Computed values

RbHgICl2 (Pmmn)
functional: r2SCAN+rVV10
energy of formation: -1.25 eV per atom

BaMgPd2 (R-3m)
functional: r2SCAN
energy of formation: -0.58 eV per atom

AmS2O9 (P-1)
functional: r2SCAN
energy of formation: -1.65 eV per atom

In(IO3)2(OH)·H2O (P-1)
functional: r2SCAN+rVV10
energy of formation: -0.87 eV per atom

Sn4Ir2Rh (C2/m)
functional: r2SCAN
energy of formation: -0.28 eV per atom

Pu3Tl5O12 (P-62m)
functional: r2SCAN+U
energy of formation: -1.88 eV per atom

La7Ge3 (P6_3mc)
functional: r2SCAN
energy of formation: -0.70 eV per atom

Sc2Ir2O7 (Fd-3m)
functional: r2SCAN
energy of formation: -2.18 eV per atom

PdNiMgO4 (Imma)
functional: r2SCAN+U
energy of formation: -1.49 eV per atom

ZnGaCl4 (P-1)
functional: r2SCAN+rVV10
energy of formation: -1.26 eV per atom

TbPm2K3Se6 (C2/m)
functional: r2SCAN+rVV10
energy of formation: -2.05 eV per atom

Sc3Pd2AuIn3 (P-62m)
functional: r2SCAN
energy of formation: -0.77 eV per atom

Pa4NiO10 (P-1)
functional: r2SCAN+U
energy of formation: -3.56 eV per atom

TiK3Br6 (P2_1/c)
functional: r2SCAN+U+rVV10
energy of formation: -1.77 eV per atom

Ga3Ba3Si (Imm2)
functional: r2SCAN
energy of formation: -0.52 eV per atom

CdAu5Li6 (Immm)
functional: r2SCAN
energy of formation: -0.49 eV per atom

Bi2GaMg4 (P1)
functional: r2SCAN
energy of formation: -0.14 eV per atom

HfBaSi2O7 (C2)
functional: r2SCAN
energy of formation: -3.29 eV per atom

C8H6ClN3O (P-1)
functional: r2SCAN+rVV10
energy of formation: -0.12 eV per atom

CsCrPuS3 (Cmcm)
functional: r2SCAN+rVV10
energy of formation: -1.58 eV per atom

AuAgPd3 (C2/m)
functional: r2SCAN
energy of formation: -0.07 eV per atom

Pd5CuAl4 (P4/mmm)
functional: r2SCAN
energy of formation: -0.78 eV per atom

SrGeIrO5 (C2/c)
functional: r2SCAN
energy of formation: -1.88 eV per atom

SnRu6Zr5 (Immm)
functional: r2SCAN
energy of formation: -0.69 eV per atom

Sc5Ir4Ga (P4/mmm)
functional: r2SCAN
energy of formation: -1.03 eV per atom

Pt2NiTi3 (Cmmm)
functional: r2SCAN
energy of formation: -0.78 eV per atom

In3PtPd2Sc3 (P-62m)
functional: r2SCAN
energy of formation: -0.86 eV per atom

MnZnF6 (P-31c)
functional: r2SCAN+U
energy of formation: -2.57 eV per atom

silver bismuth tungstate (I-4)
functional: r2SCAN
energy of formation: -1.87 eV per atom

CrPtLi4O6 (C2)
functional: r2SCAN
energy of formation: -1.86 eV per atom

AgMgLaCa (F-43m)
functional: r2SCAN
energy of formation: -0.16 eV per atom

PuCdMg2O6 (R3)
functional: r2SCAN
energy of formation: -2.47 eV per atom